DFT results

With SevenNet-0 (machine-learned potential), we obtain for LaCsS2O8 (space group P-3m1) a frequency of the lowest Γ-point optical mode (negative values denote imaginary frequencies) of -46.15 cm^-1. With DFT-r2SCAN, we obtain for MgCdSe2 (space group P-4m2) (-1.5% biaxial strain in the (100) plane) a frequency of the lowest Γ-point optical mode (negative values denote imaginary frequencies) of 39.03 cm^-1, a mean clamped-ion dielectric constant of 5.209 and a n_∞ (orientational average) of 2.282. Calculations on MoP2 (space group C2/m) (at a pressure of 9 GPa) with DFT-PBEsol yield a frequency of the lowest Γ-point optical mode (negative values denote imaginary frequencies) of 190.9 cm^-1. With DFT-HSE06, we obtain for NiAs-type CuSn a frequency of the lowest Γ-point optical mode (negative values denote imaginary frequencies) of 100.5 cm^-1.